First-principles data

We ran MACE-MPA-0 (machine-learned potential) on B4C2RhRu3Y2 (space group #21) and found that its V/N is 12.3 Å³/atom. When BiCsS2 (space group #160) is calculated with DFT-LDA, the bulk modulus B is 46 GPa. When Mg2PbSrTe4 (space group #10) is calculated with GGA-PBEsol (remark: doubtful), the conduction-band effective mass is 0.21 mₑ. When Cd4HgS4Te (space group #44) is calculated with TASK (remark: doubtful), the hole effective mass (harmonic mean over directions) is 0.412 mₑ. We ran r²SCAN on GeY (space group #194) (wurtzite starting geometry) and found that its formation energy from the elements is -0.43 eV atom⁻¹. When C4H9N5 (space group #15) ((001) plane strained biaxially by -1%) is calculated with r2SCAN+D3(BJ) (remark: doubtful), the hole effective mass (harmonic mean over directions) is 3.810 mₑ. When Si2Sn3 (space group #166) (under biaxial strain of +2% in the (0001) plane, other dimensions fixed) is calculated with MACE-MPA-0 (machine-learned potential), the energy difference ΔE with respect to the unstrained lattice is 8.327 meV atom⁻¹ and the ⟨σ∥⟩ (tension positive) is 2.152 GPa. We ran rev-vdW-DF2 on Bi4SSeTe4 (space group #10) (uniaxially strained by -2.25% along [010]) and found that its V/N is 32.0 Å³/atom. We ran DFT-LDA on O8Si2SnZr (space group #82) ((001) plane strained biaxially by +1.5%) (remark: doubtful) and found that its hole effective mass (harmonic mean over directions) is 1.562 mₑ. We ran mTASK on HfS6SnV (space group #156) (ferromagnetic order) and found that its max. atomic spin moment ms is 1.821 μB. When CuGa3As2Se2 (space group P-4m2) is calculated with TM, the computed VBM–CBM gap is 0.23 eV. We ran MACE-MPA-0 (machine-learned potential) on Cu2CdSnTe4 (space group I-42m) (+2.4% biaxial strain in the (110) plane) and found that its V/N is 32.1 Å³/atom.